Rb2LiYI6 (Fm-3m)
functional: r²SCAN
V/N: 42.5 Å³ per atom

WTe4O5F20 (P-1)
functional: r2SCAN+rVV10
density: 4.28 g cm⁻³
energy relative to competing phases: 26 meV atom⁻¹
cohesive energy per atom: 3.79 eV per atom